Computed values

1. shorted metal-ferroelectric-metal structure of Pca2_1 Hf0.5Zr0.5O2(001) with B-terminated ZrB2(0001) as top and bottom electrodes, 8-cation-plane slab with ordered cations, ZrB2 in the AlB2 structure epitaxially strained to the slab, atomically abrupt contacts, no domain walls, zero of polarization at cubic fluorite: LDA on r²SCAN+rVV10 geometries (remark: the same calculation in HSE06 missed its lab check) electron barrier Φe at the interface with negative bound polarization charge 1.66 eV, electron barrier Φe at the interface with positive bound polarization charge 2.01 eV, Φp (P pointing away from the interface) 2.37 eV, hole injection barrier at the electrode to which the polarization points 2.03 eV
2. solid Zn(hmds)2, molecular crystal, space group P21/c, Z = 4 in the primitive cell: rev-vdW-DF2 (remark: this method missed its lab check on differences between like compounds; probably too high, as the crystal has no thermal expansion or disorder; a very soft mode may overstate the entropy and pressure) ΔS_sub(298 K, 1 bar) 264 J/(mol K)
3. amorphous indium gallium zinc oxide with an atomic ratio of In:Ga:Zn = 1:2:1, O atom (neighbours Ga at 1.85 Å (which has 4 O), Ga at 1.87 Å (4 O), In at 2.14 Å (5 O)), quenched structure 1, no defects: r²SCAN (remark: not checked against measurements; a learned potential made the glass) initial-state O 1s binding energy relative to the average for oxygen in the defect-free film 0.56 eV
4. α-cristobalite SiO2(101) with 4.9 Si-CH3 per nm², recoil ejection of O from the surface, 11.92 eV primary knock-on atom O, 2.45 Å deeper than the outermost atom, 2 O–Si bonds to the slab, directed along the normal toward vacuum, 1.63 nm² cell, 0 K, one simulation: r²SCAN molecular dynamics peak restoring force on O 7.66 eV/Å, vertical rise Δz of O at maximum force 0.98 angstrom, ejection angle from the surface normal as the O clears the surface 18 degrees, kinetic energy of O parallel to the surface at the moment of escape 0.03 eV, kinetic energy of the substrate when O clears the surface 1.56 eV, maximum atomic displacement in the slab as the O atom clears the surface 2.05 angstrom
5. clean ruthenium (0001) surface, reaction Hf(NO3)4 → HfN4O12* (with its ring open) at a full inhibitor layer of bis(dimethylamino)dimethylsilane (bound by SiMe2(NMe2)2 → SiC6H17N2* + ½ H2; 1.9 per nm²), A = 1.57 nm², P = 10 Pa: transition-state theory on r²SCAN+rVV10 (remark: not checked against measurements; the inhibitors move aside, over an unknown barrier; with estimated vibrations) Ea(from adsorbed state, 250 °C) in the Arrhenius rate law 0.31 eV, log10 of the pre-exponential factor for the reaction from the adsorbed state in s⁻¹ at 250 °C 13.1, log10 of the rate constant from the adsorbed state in s⁻¹ at 250 °C 10.1, log10 of the rate constant of the reverse reaction in s⁻¹ at 250 °C -1.3, log10 of the reaction probability at 250 °C 0.0
6. A-type lanthana, O_{i}-Al_{La} pair, lowest-energy configuration for each charge state: HSE (remark: not checked against measurements) ΔEf (q = -2, EF = E_VBM) at a hydrostatic volume change ΔV/V0 = -1.5% 50 meV, ΔEf (q = -2, EF = E_VBM) at a hydrostatic volume change ΔV/V0 = +1.5% -81 meV, formation enthalpy change of the defect in charge state -2 with -2% equibiaxial strain in the (001) plane, Fermi energy at the valence-band edge -284 meV, formation enthalpy change of the defect in charge state -2 with +2% equibiaxial strain in the (001) plane, Fermi energy at the valence-band edge -59 meV, formation energy at -1% strain under [100] uniaxial stress relative to the unstrained crystal, charge state -2, energetically most favourable orientation, Fermi level at the valence band maximum -104 meV, formation energy at +1% strain under [100] uniaxial stress relative to the unstrained crystal, charge state -2, energetically most favourable orientation, Fermi level at the valence band maximum -64 meV
7. a-InGaZnO4 obtained at a quenching rate of 3 K ps⁻¹, O atom (bonded to 2 In and 2 Zn; to 2 In and 1 Zn without the defect; 2.46 Å from the defect) at interstitial H (charge -1; as H on metal; nearest metals Zn at 1.8 Å, In at 1.9 Å, Zn at 2.5 Å, In at 3.4 Å and Zn at 3.5 Å): r²SCAN (remark: such values missed their lab check; a learned potential made the glass; usually not the lowest form at this charge; includes a lasting rearrangement of the glass) nuclear quadrupole coupling constant C_Q of ¹⁷O -2.05 MHz, electric field gradient asymmetry parameter 0.71
8. 5-layer stack of WS2 in AbA CaC BcB CbC BcB stacking, stacking written from the bottom layer up, anion sites capitalized: DFT-LDA (remark: not checked against measurements) vacuum-aligned VBM (upper-side vacuum) -5.236 eV, vacuum-aligned CBM (top-side vacuum reference) -4.328 eV